Simulation summary

r2SCAN+DMFT at 600 K with a fixed double counting, paramagnetic, from the conductivity under 0.5 eV predicts that Tb3Co2Ge3 (space group Cmcm) has a plasma energy from the DMFT conductivity integrated up to 0.5 eV of 2.96 eV.
DD-r2SCANH with spin-orbit coupling predicts that Cd(C<sub>5</sub>H<sub>3</sub>O<sub>2</sub>N<sub>2</sub>)(N<sub>3</sub>) (space group P2<sub>1</sub>/c) has a calculated band-gap energy of 5.19 eV.
r2SCAN predicts that D019 Ti3In (space group P63/mmc) has a shear modulus of 49 GPa and a tensile modulus of 130 GPa.
r2SCAN gives AgZnGaS<sub>3</sub> (space group Cm) (remark: without LO-TO splitting) a highest phonon wavenumber at q = 0 (without LO–TO splitting) of 386 1/cm.